DFT results

rev-vdW-DF2 run on reaction of MoCl4 gas with 4 SiH(CH3)3 gas to form solid molybdenum, 4 SiCl(CH3)3(g) and 2 H2(g) (remark: this method missed its lab check, putting depositions too far uphill) finished: electronic reaction energy = -3.64 eV, reaction free energy with each gas at 1 bar (200 °C) = -3.94 eV, reaction free energy with each gas at 1 bar (300 °C) = -3.99 eV, reaction free energy with each gas at 1 bar (400 °C) = -4.05 eV
ωB97M-V/SMD//B3LYP-D4 run on second transition state in the aqueous cleavage of the Si-N bond of Si(OH)3-NHSiH3 (a cluster model of silicon nitride) by HF with H3O⁺, 3 further explicit waters, etchant at 1 mol/L, its parts already together, associative path; at this point: Si-N breaks finished: Si-N Wiberg bond order (bond to the leaving group) = 0.21, intrinsic atomic orbital charge on the central Si = 1.95 e, intrinsic atomic orbital charge on the leaving N = -0.97 e
GGA-PBEsol run on La-substituted wurtzite Al0.67Sc0.33N (8.33% cation-site substitution), (0001) film, in-plane biaxial strain +1%, a single quasi-random Al28Sc16La4N48 configuration (remark: not checked against measurements) finished: static permittivity perpendicular to c (at fixed strain) = 11.98, static permittivity along c (at fixed strain) = 16.95
PBEsol on rescaled r2SCAN geometries (VASP) run on Ge (space group Fd-3m), Al_Ge at the ESF on the (111) plane, q = -1 (remark: not checked against measurements) finished: segregation energy (on the site nearest the fault plane, negative if bound) = 0.004 eV, segregation energy (on the lowest site near the fault, negative if bound) = 0.006 eV
transition-state theory on r2SCAN+rVV10 run on W(110) (clean surface), HfI4 adsorbed on a full inhibitor layer of (dimethylamino)trimethylsilane (bound by SiMe3(NMe2) → SiC5H14N* + ½ H2; 2.0 per nm²), less one molecule per cell,, in-plane cell area 1.48 nm² (remark: not checked against measurements; with estimated vibrations) finished: Arrhenius activation energy of molecular desorption (250 °C) = 4.79 eV, log10 of the prefactor of molecular desorption in s⁻¹ (250 °C) = 18.8, log10 of the rate constant of molecular desorption in s⁻¹ (150 °C) = -38.2, log10 of the rate constant of molecular desorption in s⁻¹ (250 °C) = -27.3, log10 of the rate constant of molecular desorption in s⁻¹ (350 °C) = -19.9
PBEsol + dilute-defect thermodynamics run on PdAl (space group P213), palladium self-interstitial (remark: not checked against measurements) finished: effective formation energy at low temperature (stoichiometric crystal) = 3.62 eV
r2SCAN with HSE06 band edges run on YAG (Y3Al5O12) (space group Ia-3d), carbon atom occupying an yttrium lattice site, chemical potentials referenced to the elemental phases (remark: not checked against measurements) finished: formation energy with Fermi level in mid gap = 12.08 eV, most stable charge with Fermi level in mid gap = 1 e
DD-PBE0 on HSE06 geometries run on c-Si, chromium interstitial complexed with boron at a substitutional site, charge 0, spin 5/2, about C3v symmetry, nucleus: Si with 4 Si at 2.34 to 2.36 Å, 4.81 Å from the atom with the most spin, mean of 3 alike finished: net spin on the atom (in its Voronoi cell) = 0.021 electrons